Calculated properties

Calculations on Ni$_{8}$Te (I4/mmm) with r²SCAN+rVV10 yield a net magnetic moment μ of 0.44 Bohr magnetons per atom.
With r²SCAN+U, we obtain for TiMnO$_{2}$F$_{4}$ (P1) a net magnetic moment μ of 0.00 Bohr magnetons per atom.